Crystal & Symmetry & Case & Functional & Valence-band N$_v$*K* at the HSE06 level & Assured hole complexity factor calculated with the HSE06 hybrid functional & Smallest HSE06-calculated vertical energy distance from the hole band to the next band near the VB edge [eV] \\
\hline
tetragonal ordered Sr$_{0.5}$Ca$_{0.5}$PbS$_2$ & #99 & carriers: both & a calculation of masses (PBEsol's bands fitted to HSE06's, with spin-orbit coupling) & 9.5 & 9.5 & 0.04 \\